At the DFT (PBEsol) level, Ta3Ni5 (Cmmm) shows a density of states within about 0.2 eV of the Fermi level of 0.613 states/eV per atom.
At the DFT (PBEsol) level, BaPdSiGe2 (I4mm) (+0.75% biaxial strain parallel to (001)) shows a density of states within about 0.2 eV of the Fermi level of 0.381 states/eV per atom, an energy relative to the unstrained cell of 0.946 meV/atom and a mean in-plane stress, positive in tension of 1.060 GPa.
At the optPBE-vdW level, UTi2 (Fd-3m) shows a density of states within about 0.2 eV of the Fermi level of 2.115 states/eV per atom.
At the DFT (PBEsol) level, ordered Sr0.5Ca0.5AuGa (P-3m1) (-2% [0001] uniaxial strain) (remark: doubtful: the k-mesh, or the interpolation on it, may be too coarse) shows a density of states within about 0.2 eV of the Fermi level of 0.547 states/eV per atom.
At the DFT (PBEsol) level, Ag5RhPt2 (P3m1) shows a density of states within about 0.2 eV of the Fermi level of 0.721 states/eV per atom and a spin polarisation near the Fermi level of -5.75 %.
At the rev-vdW-DF2 level, Hf6Sn2As (P-62m) shows a density of states within about 0.2 eV of the Fermi level of 0.403 states/eV per atom.
At the DFT-LDA level, Ag5Al4 (Immm) (+2.4% equibiaxial strain in (010), other strain components zero) shows a density of states within about 0.2 eV of the Fermi level of 0.377 states/eV per atom.
According to r2SCAN meta-GGA, RuCo2Ni2 (C2/m) has a density of states within about 0.2 eV of the Fermi level of 1.034 states/eV per atom, a spin polarisation near the Fermi level of -49.15 % and a largest spin moment on one atom of 1.945 μB.
At the DFT (PBEsol) level, Ta2Mo2CN3 (P3m1) (under uniaxial strain of +1% in the [0001] direction, other dimensions fixed) shows a density of states within about 0.2 eV of the Fermi level of 0.321 states/eV per atom, an energy relative to the unstrained cell of 2.518 meV/atom and a uniaxial stress, positive in tension of 7.994 GPa.
At the r²SCAN+rVV10 level, Mo3Co2NiSi3 (P3m1) (+2% [1-100] uniaxial strain) shows a density of states within about 0.2 eV of the Fermi level of 0.512 states/eV per atom, an energy relative to the unstrained cell of 1.516 meV/atom and a uniaxial stress, positive in tension of 1.932 GPa.
At the AM05 level, FeRu4In5 (P4/mmm) (pressurized to 5 GPa) shows a density of states within about 0.2 eV of the Fermi level of 1.096 states/eV per atom, a spin polarisation near the Fermi level of -27.09 % and a largest spin moment on one atom of 2.019 μB.
According to r²SCAN+SOC, Zr4TiC4 (I4/m) has a density of states within about 0.2 eV of the Fermi level of 0.284 states/eV per atom.
According to SCAN, Sc6RuS2 (P-62m) has a density of states within about 0.2 eV of the Fermi level of 0.871 states/eV per atom.
At the r²SCAN+rVV10 level, TiPt2S2Se4 (P3m1) (in the ZrPt2S2Se4 lattice) shows a density of states within about 0.2 eV of the Fermi level of 0.254 states/eV per atom.
According to DFT-LDA, VTiNbS6 (Cm) has a density of states within about 0.2 eV of the Fermi level of 0.918 states/eV per atom and a largest spin moment on one atom of 0.000 μB.
At the r2SCAN meta-GGA level, La3Cu (Imm2) shows a density of states within about 0.2 eV of the Fermi level of 1.068 states/eV per atom, a mean Fermi velocity of 2.760 10⁵ m/s and an energy relative to the Cmcm structure of 41.39 meV/atom.
According to DFT (PBEsol), GaAg3 (P6_3/mmc) has a density of states within about 0.2 eV of the Fermi level of 0.287 states/eV per atom.
At the SCAN level, Pd2Pt2Al (I4/mmm) (+3% [100] uniaxial strain) shows a density of states within about 0.2 eV of the Fermi level of 0.955 states/eV per atom.
At the DFT (PBEsol) level, Sc3Hf2N4 (R-3m) (-1% [0001] uniaxial strain) shows a density of states within about 0.2 eV of the Fermi level of 0.322 states/eV per atom, an energy relative to the unstrained cell of 1.114 meV/atom and a uniaxial stress, positive in tension of -2.935 GPa.
At the LDA+SOC level, Mn2FePtNi2 (P4mm) shows a density of states within about 0.2 eV of the Fermi level of 1.090 states/eV per atom, a largest spin moment on one atom of 3.258 μB and a largest orbital moment on one atom, in size of 0.063 μB.
At the PBEsol+U+SOC level, NdCu2GeP (I4mm) shows a density of states within about 0.2 eV of the Fermi level of 0.420 states/eV per atom, a largest spin moment on one atom of 2.866 μB and a largest orbital moment on one atom, in size of 2.880 μB.
At the HSE12s level, 3R-tantalum disulphide (R3m) shows a density of states within about 0.2 eV of the Fermi level of 0.555 states/eV per atom.
According to DFT-LDA, A15 V3Ge (Pm-3n) (+1.5% [110] uniaxial strain) has a density of states within about 0.2 eV of the Fermi level of 1.558 states/eV per atom.
According to r2SCAN meta-GGA, ZrRhPdAg (Pmmm) has a density of states within about 0.2 eV of the Fermi level of 0.203 states/eV per atom, a mean Fermi velocity of 4.118 10⁵ m/s, a shear modulus (Hill average) of 80.60 GPa, a Young's modulus (Hill average) of 210.1 GPa, a Poisson's ratio (Hill average) of 0.303 and a longitudinal speed of sound in a polycrystal of 5.238 km/s.